Simulation summary

pair of neutral Ga and Rb atoms in vacuum, lowest electronic state found, the interaction energy over the bare nuclei's repulsion | scalar-relativistic r2SCAN (remark: not checked against measurements) | screening function at an interatomic distance of 0.25 Å: 0.176 | screening function at an interatomic distance of 0.3 Å: 0.136 | screening function at an interatomic distance of 0.35 Å: 0.106 | screening function at an interatomic distance of 0.4 Å: 0.0847 | screening function at an interatomic distance of 0.45 Å: 0.0680 | screening function at an interatomic distance of 0.5 Å: 0.0553
pair of neutral Cl and Ge atoms in vacuum, lowest electronic state found, the interaction energy over the bare nuclei's repulsion | scalar-relativistic r2SCAN (remark: not checked against measurements) | screening function at an interatomic distance of 1.8 Å: -0.000564 | screening function at an interatomic distance of 2 Å: -0.00100
pair of neutral Y and Cd atoms in vacuum, lowest electronic state found, the interaction energy over the bare nuclei's repulsion | scalar-relativistic r2SCAN (remark: not checked against measurements) | screening function at an interatomic distance of 0.3 Å: 0.123 | screening function at an interatomic distance of 0.35 Å: 0.0982 | screening function at an interatomic distance of 0.4 Å: 0.0784 | screening function at an interatomic distance of 0.45 Å: 0.0623 | screening function at an interatomic distance of 0.5 Å: 0.0505 | screening function at an interatomic distance of 0.6 Å: 0.0348
pair of neutral Sb and Cs atoms in vacuum, lowest electronic state found, the interaction energy over the bare nuclei's repulsion | scalar-relativistic r2SCAN (remark: not checked against measurements) | screening function at an interatomic distance of 1.4 Å: 0.00254 | screening function at an interatomic distance of 1.5 Å: 0.00192 | screening function at an interatomic distance of 1.6 Å: 0.00144 | screening function at an interatomic distance of 1.8 Å: 0.000784 | screening function at an interatomic distance of 2 Å: 0.000409 | screening function at an interatomic distance of 2.2 Å: 0.000202
pair of neutral Tc and Cs atoms in vacuum, lowest electronic state found, the interaction energy over the bare nuclei's repulsion | scalar-relativistic r2SCAN (remark: not checked against measurements) | screening function at an interatomic distance of 0.35 Å: 0.0911 | screening function at an interatomic distance of 0.4 Å: 0.0718 | screening function at an interatomic distance of 0.45 Å: 0.0583 | screening function at an interatomic distance of 0.5 Å: 0.0482 | screening function at an interatomic distance of 0.6 Å: 0.0330 | screening function at an interatomic distance of 0.7 Å: 0.0223
an isolated pair of neutral Nb and Cs atoms, lowest electronic state found, the interaction energy over the bare nuclei's repulsion | scalar-relativistic r2SCAN (remark: not checked against measurements) | screening function at an interatomic distance of 0.35 Å: 0.0926 | screening function at an interatomic distance of 0.4 Å: 0.0728 | screening function at an interatomic distance of 0.45 Å: 0.0589 | screening function at an interatomic distance of 0.5 Å: 0.0487 | screening function at an interatomic distance of 0.6 Å: 0.0336 | screening function at an interatomic distance of 0.7 Å: 0.0229
an isolated pair of neutral Mg and Nb atoms, lowest electronic state found, the interaction energy over the bare nuclei's repulsion | scalar-relativistic r2SCAN (remark: not checked against measurements) | screening function at an interatomic distance of 1.1 Å: 0.0102 | screening function at an interatomic distance of 1.2 Å: 0.00753 | screening function at an interatomic distance of 1.3 Å: 0.00549 | screening function at an interatomic distance of 1.4 Å: 0.00404 | screening function at an interatomic distance of 1.5 Å: 0.00300 | screening function at an interatomic distance of 1.6 Å: 0.00222
pair of neutral Mo and Ru atoms in vacuum, lowest electronic state found, the interaction energy over the bare nuclei's repulsion | scalar-relativistic r2SCAN (remark: not checked against measurements) | screening function at an interatomic distance of 0.3 Å: 0.123 | screening function at an interatomic distance of 0.35 Å: 0.0982 | screening function at an interatomic distance of 0.4 Å: 0.0787 | screening function at an interatomic distance of 0.45 Å: 0.0622 | screening function at an interatomic distance of 0.5 Å: 0.0501 | screening function at an interatomic distance of 0.6 Å: 0.0341
pair of neutral Zn and Cs atoms in vacuum, lowest electronic state found, the interaction energy over the bare nuclei's repulsion | scalar-relativistic r2SCAN (remark: not checked against measurements) | screening function at an interatomic distance of 0.3 Å: 0.124 | screening function at an interatomic distance of 0.35 Å: 0.0974 | screening function at an interatomic distance of 0.4 Å: 0.0782 | screening function at an interatomic distance of 0.45 Å: 0.0619 | screening function at an interatomic distance of 0.5 Å: 0.0494 | screening function at an interatomic distance of 0.6 Å: 0.0330
pair of neutral Cl and Mo atoms in vacuum, lowest electronic state found, the interaction energy over the bare nuclei's repulsion | scalar-relativistic r2SCAN (remark: not checked against measurements) | screening function at an interatomic distance of 0.6 Å: 0.0442 | screening function at an interatomic distance of 0.7 Å: 0.0317 | screening function at an interatomic distance of 0.8 Å: 0.0228 | screening function at an interatomic distance of 0.9 Å: 0.0161 | screening function at an interatomic distance of 1 Å: 0.0112 | screening function at an interatomic distance of 1.1 Å: 0.00794
pair of neutral C and Tl atoms in vacuum, lowest electronic state found, the interaction energy over the bare nuclei's repulsion | scalar-relativistic r2SCAN (remark: not checked against measurements) | screening function at an interatomic distance of 0.2 Å: 0.219 | screening function at an interatomic distance of 0.25 Å: 0.170 | screening function at an interatomic distance of 0.3 Å: 0.134 | screening function at an interatomic distance of 0.35 Å: 0.106 | screening function at an interatomic distance of 0.4 Å: 0.0846 | screening function at an interatomic distance of 0.45 Å: 0.0688
pair of neutral C and Sb atoms in vacuum, lowest electronic state found, the interaction energy over the bare nuclei's repulsion | scalar-relativistic r2SCAN (remark: not checked against measurements; the basis may hold a barely bound electron too tightly) | screening function at an interatomic distance of 0.15 Å: 0.342
pair of neutral Li and V atoms in vacuum, lowest electronic state found, the interaction energy over the bare nuclei's repulsion | scalar-relativistic r2SCAN (remark: not checked against measurements; r2SCAN's free V atom has a configuration that isn't the lowest in CCSD(T)) | screening function at an interatomic distance of 0.5 Å: 0.0930 | screening function at an interatomic distance of 0.6 Å: 0.0672 | screening function at an interatomic distance of 0.7 Å: 0.0492 | screening function at an interatomic distance of 0.8 Å: 0.0355 | screening function at an interatomic distance of 0.9 Å: 0.0252 | screening function at an interatomic distance of 1 Å: 0.0180
pair of neutral B and Mg atoms in vacuum, lowest electronic state found, the interaction energy over the bare nuclei's repulsion | scalar-relativistic r2SCAN (remark: not checked against measurements) | screening function at an interatomic distance of 0.07 Å: 0.640 | screening function at an interatomic distance of 0.1 Å: 0.547 | screening function at an interatomic distance of 0.125 Å: 0.480 | screening function at an interatomic distance of 0.15 Å: 0.424 | screening function at an interatomic distance of 0.2 Å: 0.340 | screening function at an interatomic distance of 0.25 Å: 0.284
pair of neutral H and Fe atoms in vacuum, lowest electronic state found, the interaction energy over the bare nuclei's repulsion | scalar-relativistic r2SCAN (remark: not checked against measurements) | screening function at an interatomic distance of 0.05 Å: 0.698 | screening function at an interatomic distance of 0.07 Å: 0.619 | screening function at an interatomic distance of 0.1 Å: 0.524 | screening function at an interatomic distance of 0.125 Å: 0.463 | screening function at an interatomic distance of 0.15 Å: 0.412 | screening function at an interatomic distance of 0.2 Å: 0.331
pair of neutral Sr and Pd atoms in vacuum, lowest electronic state found, the interaction energy over the bare nuclei's repulsion | scalar-relativistic r2SCAN (remark: not checked against measurements) | screening function at an interatomic distance of 0.3 Å: 0.125 | screening function at an interatomic distance of 0.35 Å: 0.0987 | screening function at an interatomic distance of 0.4 Å: 0.0801 | screening function at an interatomic distance of 0.45 Å: 0.0633 | screening function at an interatomic distance of 0.5 Å: 0.0507 | screening function at an interatomic distance of 0.6 Å: 0.0343
pair of neutral Li and Cu atoms in vacuum, lowest electronic state found, the interaction energy over the bare nuclei's repulsion | scalar-relativistic r2SCAN (remark: not checked against measurements) | screening function at an interatomic distance of 0.7 Å: 0.0357 | screening function at an interatomic distance of 0.8 Å: 0.0240 | screening function at an interatomic distance of 0.9 Å: 0.0161 | screening function at an interatomic distance of 1 Å: 0.0109 | screening function at an interatomic distance of 1.1 Å: 0.00735 | screening function at an interatomic distance of 1.2 Å: 0.00487
an isolated pair of neutral H and W atoms, lowest electronic state found, the interaction energy over the bare nuclei's repulsion | scalar-relativistic r2SCAN (remark: not checked against measurements) | screening function at an interatomic distance of 0.3 Å: 0.140 | screening function at an interatomic distance of 0.35 Å: 0.112 | screening function at an interatomic distance of 0.4 Å: 0.0913
an isolated pair of neutral He and Bi atoms, lowest electronic state found, the interaction energy over the bare nuclei's repulsion | scalar-relativistic r2SCAN (remark: not checked against measurements; lacks spin-orbit coupling, which matters here) | screening function at an interatomic distance of 0.6 Å: 0.0443 | screening function at an interatomic distance of 0.7 Å: 0.0322 | screening function at an interatomic distance of 0.8 Å: 0.0235 | screening function at an interatomic distance of 0.9 Å: 0.0171 | screening function at an interatomic distance of 1 Å: 0.0124 | screening function at an interatomic distance of 1.1 Å: 0.00904
pair of neutral Hg and Tl atoms in vacuum, lowest electronic state found, the interaction energy over the bare nuclei's repulsion | scalar-relativistic r2SCAN (remark: not checked against measurements) | screening function at an interatomic distance of 0.45 Å: 0.0404 | screening function at an interatomic distance of 0.5 Å: 0.0313 | screening function at an interatomic distance of 0.6 Å: 0.0199 | screening function at an interatomic distance of 0.7 Å: 0.0132 | screening function at an interatomic distance of 0.8 Å: 0.00898 | screening function at an interatomic distance of 0.9 Å: 0.00621
Ca + Ca system (two neutral atoms in free space), lowest electronic state found, the interaction energy over the bare nuclei's repulsion | scalar-relativistic r2SCAN (remark: not checked against measurements) | screening function at an interatomic distance of 1.8 Å: 0.00194 | screening function at an interatomic distance of 2 Å: 0.00120 | screening function at an interatomic distance of 2.2 Å: 0.000799 | screening function at an interatomic distance of 2.4 Å: 0.000559 | screening function at an interatomic distance of 2.6 Å: 0.000410 | screening function at an interatomic distance of 2.8 Å: 0.000270
pair of neutral Kr and Cd atoms in vacuum, lowest electronic state found, the interaction energy over the bare nuclei's repulsion | scalar-relativistic r2SCAN (remark: not checked against measurements) | screening function at an interatomic distance of 0.7 Å: 0.0243 | screening function at an interatomic distance of 0.8 Å: 0.0171 | screening function at an interatomic distance of 0.9 Å: 0.0118 | screening function at an interatomic distance of 1 Å: 0.00820 | screening function at an interatomic distance of 1.1 Å: 0.00581 | screening function at an interatomic distance of 1.2 Å: 0.00420
pair of neutral Al and Ca atoms in vacuum, lowest electronic state found, the interaction energy over the bare nuclei's repulsion | scalar-relativistic r2SCAN (remark: not checked against measurements) | screening function at an interatomic distance of 1 Å: 0.0210 | screening function at an interatomic distance of 1.1 Å: 0.0156 | screening function at an interatomic distance of 1.2 Å: 0.0114 | screening function at an interatomic distance of 1.3 Å: 0.00837 | screening function at an interatomic distance of 1.4 Å: 0.00622 | screening function at an interatomic distance of 1.5 Å: 0.00470
pair of neutral Ru and Pb atoms in vacuum, lowest electronic state found, the interaction energy over the bare nuclei's repulsion | scalar-relativistic r2SCAN (remark: not checked against measurements) | screening function at an interatomic distance of 0.9 Å: 0.00820 | screening function at an interatomic distance of 1 Å: 0.00579
pair of neutral Ar and As atoms in vacuum, lowest electronic state found, the interaction energy over the bare nuclei's repulsion | scalar-relativistic r2SCAN (remark: not checked against measurements) | screening function at an interatomic distance of 3 Å: 7.31e-05 | screening function at an interatomic distance of 3.25 Å: 3.23e-05 | screening function at an interatomic distance of 3.5 Å: 1.2e-05
pair of neutral Ge and Re atoms in vacuum, lowest electronic state found, the interaction energy over the bare nuclei's repulsion | scalar-relativistic r2SCAN (remark: not checked against measurements) | screening function at an interatomic distance of 0.35 Å: 0.0839 | screening function at an interatomic distance of 0.4 Å: 0.0651 | screening function at an interatomic distance of 0.45 Å: 0.0515 | screening function at an interatomic distance of 0.5 Å: 0.0411 | screening function at an interatomic distance of 0.6 Å: 0.0259 | screening function at an interatomic distance of 0.7 Å: 0.0166
an isolated pair of neutral Al and Sb atoms, lowest electronic state found, the interaction energy over the bare nuclei's repulsion | scalar-relativistic r2SCAN (remark: not checked against measurements) | screening function at an interatomic distance of 0.6 Å: 0.0462 | screening function at an interatomic distance of 0.7 Å: 0.0334 | screening function at an interatomic distance of 0.8 Å: 0.0235 | screening function at an interatomic distance of 0.9 Å: 0.0163 | screening function at an interatomic distance of 1 Å: 0.0114 | screening function at an interatomic distance of 1.1 Å: 0.00820
pair of neutral He and Pd atoms in vacuum, lowest electronic state found, the interaction energy over the bare nuclei's repulsion | scalar-relativistic r2SCAN (remark: not checked against measurements) | screening function at an interatomic distance of 0.7 Å: 0.0344 | screening function at an interatomic distance of 0.8 Å: 0.0235 | screening function at an interatomic distance of 0.9 Å: 0.0159 | screening function at an interatomic distance of 1 Å: 0.0106 | screening function at an interatomic distance of 1.1 Å: 0.00685 | screening function at an interatomic distance of 1.2 Å: 0.00431
an isolated pair of neutral B and Lu atoms, lowest electronic state found, the interaction energy over the bare nuclei's repulsion | scalar-relativistic r2SCAN (remark: not checked against measurements) | screening function at an interatomic distance of 1.6 Å: 0.000449 | screening function at an interatomic distance of 1.8 Å: -0.000345 | screening function at an interatomic distance of 2 Å: -0.000892
pair of neutral H and Cr atoms in vacuum, lowest electronic state found, the interaction energy over the bare nuclei's repulsion | scalar-relativistic r2SCAN (remark: not checked against measurements) | screening function at an interatomic distance of 0.25 Å: 0.280 | screening function at an interatomic distance of 0.3 Å: 0.226 | screening function at an interatomic distance of 0.35 Å: 0.182 | screening function at an interatomic distance of 0.4 Å: 0.146 | screening function at an interatomic distance of 0.45 Å: 0.118 | screening function at an interatomic distance of 0.5 Å: 0.0955
an isolated pair of neutral Nb and Hg atoms, lowest electronic state found, the interaction energy over the bare nuclei's repulsion | scalar-relativistic r2SCAN (remark: not checked against measurements) | screening function at an interatomic distance of 1.4 Å: 0.00148 | screening function at an interatomic distance of 1.5 Å: 0.00106 | screening function at an interatomic distance of 1.6 Å: 0.000765 | screening function at an interatomic distance of 1.8 Å: 0.000383 | screening function at an interatomic distance of 2 Å: 0.000176 | screening function at an interatomic distance of 2.2 Å: 6.62e-05
pair of neutral Ar and Ga atoms in vacuum, lowest electronic state found, the interaction energy over the bare nuclei's repulsion | scalar-relativistic r2SCAN (remark: not checked against measurements) | screening function at an interatomic distance of 1.1 Å: 0.00840 | screening function at an interatomic distance of 1.2 Å: 0.00619 | screening function at an interatomic distance of 1.3 Å: 0.00453 | screening function at an interatomic distance of 1.4 Å: 0.00331 | screening function at an interatomic distance of 1.5 Å: 0.00242 | screening function at an interatomic distance of 1.6 Å: 0.00178